Computed values

M06-SX gives Ga4GeSe2Si in #82 a m_h* (harmonic average over directions) of 0.189 m₀. r²SCAN-L predicts that GeLu2O7Si in #8 has a m_h* (harmonic average over directions) of 2.987 m₀. r²SCAN+D3(BJ)-ATM predicts that Cd2HgSSe2 in #36 has a m_h* (harmonic average over directions) of 0.234 m₀. r²SCAN+D3(BJ) predicts that a freestanding sheet of Ga4SSe3 in #8 (thickness of 2 layers) (remark: doubtful) has a m_h* (harmonic average over directions) of 3.600 m₀. GLLB-SC gives Hf5SSe9 in #8 a m_h* (harmonic average over directions) of 0.606 m₀. r²SCAN+D3(BJ) gives a freestanding sheet of o-P2Si in #62 (thickness of 2 layers) a m_h* (harmonic average over directions) of 5.704 m₀. r²SCAN+D3(BJ)+SOC predicts that a freestanding sheet of Se2Te in #5 (thickness of 3 layers) has a m_h* (harmonic average over directions) of 0.358 m₀. r²SCAN predicts that Al3As2Ga2N3 in #5 has a m_h* (harmonic average over directions) of 1.992 m₀ and a mixing energy relative to Ga5N3As2 and Al5N3As2 in the C2 structure of 36.24 meV/atom.